{"formula": "orthorhombic AuCsMgSe2", "sg": "Cccm, no. 66", "xc": "DFT (r2SCAN)", "V/N [Å³/atom]": 30.6}